Calculated properties

Crystal & System & Method & Remark & Lattice constant a [Å] & Lattice constant b [Å] & Lattice constant c [Å] \\
\hline
polar Pca2₁ phase of HfO2 with 6.25 cat.% Gd and F on 3.12% of anion sites & fully relaxed, single Hf30Gd2O62F2 SQS & PBEsol & not checked against measurements & 5.252 & 5.045 & 5.072 \\